DFT results

The reaction O-H* + CoCp2 → O-Co(C5H5)* + CpH (CoCp2 = bis(cyclopentadienyl)cobalt) at a full inhibitor layer of bis(dimethylamino)dimethylsilane (bound by SiMe2(NMe2)2 + H* → SiC4H12N* + C2H7N; 2.1 per nm²), less one molecule per cell, on amorphous SiO2 with 4.1 OH per nm² (1.45 nm² cell, gas at 10 Pa) was studied in transition-state theory on optB88-vdW//r2SCAN+rVV10 (remark: not checked against measurements; from a constrained structure, not a true saddle; one patch of a glass that a learned potential made; the reference layer relaxed to a lower form; the slab has a lower form; with estimated vibrations), where its lg(r_net / s⁻¹) per site, competing pathways excluded, T = 150 °C equals -4.8, its lg(r_net / s⁻¹) per site, competing pathways excluded, T = 250 °C equals -4.1 and its lg(r_net / s⁻¹) per site, competing pathways excluded, T = 350 °C equals -3.6.

The reaction O-H* + SiMe2(NMe2)2 → O-SiMe2(NMe2)* + HNMe2 (SiMe2(NMe2)2 = bis(dimethylamino)dimethylsilane) on amorphous Al2O3 film surface with an areal OH density of 7.2/nm² (surface cell area 1.11 nm², p = 10 Pa) was studied in transition-state theory on HSE06-D3(BJ)//r2SCAN+rVV10 (remark: r2SCAN+rVV10 missed its lab check on sticking probabilities; a higher saddle may lie on the way; one patch of a glass that a learned potential made; the slab has a lower form), where its lg(r_net / s⁻¹) per site, competing pathways excluded, T = 150 °C equals -0.5, its lg(r_net / s⁻¹) per site, competing pathways excluded, T = 250 °C equals -1.4, its lg(r_net / s⁻¹) per site, competing pathways excluded, T = 350 °C equals -2.1 and its lg(r_net / s⁻¹) per site, competing pathways excluded, T = 450 °C equals -2.5.

The reaction Ru(tmm)(CO)3 → Ru(tmm)(CO)2* + CO (Ru(tmm)(CO)3 = tricarbonyl(trimethylenemethane)ruthenium) at a full inhibitor layer of trimethoxy(propyl)silane (bound by Si(nPr)(OMe)3 + H* → SiC5H13O2* + CH4O; 1.8 per nm²) on TiN(111) with a full monolayer of O at the next-layer N lattice sites and 1/3 ML H bonded to O (surface cell area 1.62 nm², p = 10 Pa) was studied in transition-state theory on rev-vdW-DF2//r2SCAN+rVV10 (remark: not checked against measurements; from a constrained structure, not a true saddle; the separated products may be too high; with estimated vibrations), where its lg(r_net / s⁻¹) per site, competing pathways excluded, T = 150 °C equals -22.7, its lg(r_net / s⁻¹) per site, competing pathways excluded, T = 250 °C equals -18.4 and its lg(r_net / s⁻¹) per site, competing pathways excluded, T = 350 °C equals -15.4.

The reaction N-H* + Ru(EtCp)2 → N-Ru(EtCp)* + EtCpH (Ru(EtCp)2 = bis(ethylcyclopentadienyl)ruthenium) at a full inhibitor layer of acetic acid (bound by AcOH + NH2* → C2H3O2* + NH3; 4.3 per nm²) on amorphous Si3N4 surface with 4.3 NH2 nm⁻² and 4.3 NH nm⁻² (surface cell area 1.16 nm², p = 10 Pa) was studied in transition-state theory on HSE06-D3(BJ)//r2SCAN+rVV10 (remark: not checked against measurements; a spectator ligand has slipped on or left its metal; its edge-sharing tetrahedra may be unusually reactive; one patch of a glass that a learned potential made; the slab has a lower form; with estimated vibrations), where its lg(r_net / s⁻¹) per site, competing pathways excluded, T = 150 °C equals -31.1, its lg(r_net / s⁻¹) per site, competing pathways excluded, T = 250 °C equals -25.5 and its lg(r_net / s⁻¹) per site, competing pathways excluded, T = 350 °C equals -21.6.